First-principles data

When the Si-terminated MoSi₂(101̄1) slab (hexagonal bulk structure) with SiCl₃F adsorbed is calculated with detailed balance with unit sticking on rev-vdW-DF2 (remark: this method missed its lab check on binding energies), the log10 of the rate constant for desorption in s⁻¹ at 200 °C is 12.3, the log10 of the rate constant for desorption in s⁻¹ at 300 °C is 12.9 and the log10 of the rate constant for desorption in s⁻¹ at 400 °C is 13.2.

We ran detailed balance with unit sticking on RPBE//rev-vdW-DF2 on Al(CH₃)Cl₂_ads on molybdenum (321) (remark: the same calculation in rev-vdW-DF2 missed its lab check on binding energies; some starts fell apart, so it may be short-lived) and found that its log10 of the rate constant for desorption in s⁻¹ at 200 °C is -1.1, its log10 of the rate constant for desorption in s⁻¹ at 300 °C is 2.2 and its log10 of the rate constant for desorption in s⁻¹ at 400 °C is 4.4.

When HCN_ads on ruthenium (0001) is calculated with detailed balance with unit sticking on r2SCAN+rVV10//rev-vdW-DF2 (remark: the same calculation in rev-vdW-DF2 missed its lab check on binding energies), the log10 of the rate constant for desorption in s⁻¹ at 200 °C is -7.3, the log10 of the rate constant for desorption in s⁻¹ at 300 °C is -3.1 and the log10 of the rate constant for desorption in s⁻¹ at 400 °C is -0.2.